Calculated properties

## Na3Sc2SbS6 (space group C2/m)
r2SCAN results
mean Bader basin volume (Na): 9.2 Å³
mean Bader basin volume (Sc): 10.3 Å³
mean Bader basin volume (Sb): 19.1 Å³
mean Bader basin volume (S): 30.8 Å³

## Ti2VFe3 (space group P4/mmm)
r2SCAN results
mean Bader basin volume (Ti): 10.2 Å³
mean Bader basin volume (V): 10.9 Å³
mean Bader basin volume (Fe): 16.2 Å³

## Na₂MoO₄ (space group Fd-3m, cubic)
r2SCAN results
mean Bader basin volume (Na): 8.1 Å³
mean Bader basin volume (Mo): 10.8 Å³
mean Bader basin volume (O): 16.5 Å³

## CrMoSiO6 (space group P42nm)
r2SCAN+U results
mean Bader basin volume (Cr): 7.5 Å³
mean Bader basin volume (Mo): 9.2 Å³
mean Bader basin volume (Si): 2.6 Å³
mean Bader basin volume (O): 11.1 Å³

## SrTiTaIr₂ (space group I-4m2, tetragonal)
r2SCAN results
mean Bader basin volume (Sr): 17.7 Å³
mean Bader basin volume (Ti): 11.0 Å³
mean Bader basin volume (Ta): 16.6 Å³
mean Bader basin volume (Ir): 29.1 Å³

## Sr₂Ir₂CuSi₃ (space group Amm2, orthorhombic)
r2SCAN results
mean Bader basin volume (Sr): 17.3 Å³
mean Bader basin volume (Ir): 22.8 Å³
mean Bader basin volume (Cu): 19.5 Å³
mean Bader basin volume (Si): 17.2 Å³

## YAu₂Zn₂Ga (space group P-3m1, trigonal)
r2SCAN results
mean Bader basin volume (Y): 15.0 Å³
mean Bader basin volume (Au): 24.8 Å³
mean Bader basin volume (Zn): 14.3 Å³
mean Bader basin volume (Ga): 16.6 Å³

## Y₂PdCu₃ (space group Pmm2, orthorhombic)
r2SCAN results
mean Bader basin volume (Y): 15.6 Å³
mean Bader basin volume (Pd): 24.0 Å³
mean Bader basin volume (Cu): 19.0 Å³

## C22H24O8 (space group P-1)
r2SCAN+rVV10 results
mean Bader basin volume (C): 8.9 Å³
mean Bader basin volume (H): 5.9 Å³
mean Bader basin volume (O): 15.6 Å³

## Na₃Sc₂TiTe₆ (space group C2/m, monoclinic)
r2SCAN+rVV10 results
mean Bader basin volume (Na): 9.9 Å³
mean Bader basin volume (Sc): 11.8 Å³
mean Bader basin volume (Ti): 12.3 Å³
mean Bader basin volume (Te): 44.9 Å³

## Y₂Os₂Ge₂B (space group C2/m, monoclinic)
r2SCAN results
mean Bader basin volume (Y): 15.3 Å³
mean Bader basin volume (Os): 23.0 Å³
mean Bader basin volume (Ge): 19.1 Å³
mean Bader basin volume (B): 11.1 Å³

## Cs₄Re₆S₁₃ (space group C2/c, monoclinic)
r2SCAN+rVV10 results
mean Bader basin volume (Cs): 35.9 Å³
mean Bader basin volume (Re): 13.4 Å³
mean Bader basin volume (S): 26.7 Å³

## Ca₂Mn₁₂P₇ (space group P-6, hexagonal)
r2SCAN results
mean Bader basin volume (Ca): 12.4 Å³
mean Bader basin volume (Mn): 11.8 Å³
mean Bader basin volume (P): 19.6 Å³

## Mg₂CdTeSe₂ (space group Cmc2₁, orthorhombic)
r2SCAN+rVV10 results
mean Bader basin volume (Mg): 7.0 Å³
mean Bader basin volume (Cd): 22.7 Å³
mean Bader basin volume (Te): 49.3 Å³
mean Bader basin volume (Se): 43.6 Å³

## Rh2GeBi (space group Pmc21)
r2SCAN results
mean Bader basin volume (Rh): 17.9 Å³
mean Bader basin volume (Ge): 15.6 Å³
mean Bader basin volume (Bi): 21.2 Å³

## Li₃Mg₅PbBi₃ (space group R3m, rhombohedral)
r2SCAN+rVV10 results
mean Bader basin volume (Li): 4.2 Å³
mean Bader basin volume (Mg): 8.5 Å³
mean Bader basin volume (Pb): 62.9 Å³
mean Bader basin volume (Bi): 64.1 Å³

## AgMoO₂(AsO₄) (space group P2₁2₁2₁, orthorhombic)
r2SCAN results
mean Bader basin volume (Ag): 20.3 Å³
mean Bader basin volume (Mo): 9.0 Å³
mean Bader basin volume (As): 7.5 Å³
mean Bader basin volume (O): 14.4 Å³

## ScZn3 (space group Cmcm)
r2SCAN results
mean Bader basin volume (Sc): 12.0 Å³
mean Bader basin volume (Zn): 17.6 Å³

## MgHfTeO6 (space group P-31c)
r2SCAN results
mean Bader basin volume (Mg): 5.3 Å³
mean Bader basin volume (Hf): 10.0 Å³
mean Bader basin volume (Te): 8.4 Å³
mean Bader basin volume (O): 13.9 Å³

## Nb₂PtSe₄S₂ (space group C2/m, monoclinic)
r2SCAN+rVV10 results
mean Bader basin volume (Pt): 19.8 Å³
mean Bader basin volume (Nb): 12.5 Å³
mean Bader basin volume (Se): 25.2 Å³
mean Bader basin volume (S): 22.5 Å³

## NbMoS₄ (space group Cmm2, orthorhombic)
r2SCAN+rVV10 results
mean Bader basin volume (Nb): 12.1 Å³
mean Bader basin volume (Mo): 13.0 Å³
mean Bader basin volume (S): 22.2 Å³

## C₂₇H₂₄FeN₂ (space group P1, triclinic)
r2SCAN+rVV10 results
mean Bader basin volume (N): 13.9 Å³
mean Bader basin volume (H): 6.8 Å³
mean Bader basin volume (Fe): 10.1 Å³
mean Bader basin volume (C): 10.5 Å³

## BaPtGa₂ (space group Cmcm, orthorhombic)
r2SCAN results
mean Bader basin volume (Ba): 27.8 Å³
mean Bader basin volume (Pt): 26.0 Å³
mean Bader basin volume (Ga): 20.6 Å³

## Ac₂ZnCrO₆ (space group P4/mmm, tetragonal)
r2SCAN+U results
mean Bader basin volume (Zn): 7.8 Å³
mean Bader basin volume (Cr): 6.5 Å³
mean Bader basin volume (Ac): 19.9 Å³
mean Bader basin volume (O): 11.6 Å³